Computed values

* ScZr4N5 (I4/m): isotropic Eliashberg theory in r²SCAN superconducting temperature by isotropic Eliashberg theory 7.6 K
* CoSn-type InNi: isotropic Eliashberg theory in r²SCAN superconducting temperature by isotropic Eliashberg theory 0.0 K
* ScTi2N3 (Immm): isotropic Eliashberg theory in r²SCAN superconducting temperature by isotropic Eliashberg theory 4.3 K
* Cd₃LaRh (P2₁/m): isotropic Eliashberg theory in r²SCAN superconducting temperature by isotropic Eliashberg theory 0.2 K